Calculated properties

Within HSE06 on r2SCAN geometries, a Zn atom (bonded to 4 O; to 5 O without the defect; 3.44 Å from the defect) at an O vacancy (charge 0; the missing O was bonded to 2 In and 1 Zn; nearest metals In at 1.6 Å, In at 1.9 Å, Zn at 3.4 Å, Zn at 3.4 Å and Zn at 3.5 Å) in InGaZnO₄ in a low-density amorphous state at 5.53 g/cm³ (remark: such values missed their lab check; a learned potential made the glass) is found to have a QCC C_Q for Zn-67 of -24.4 MHz.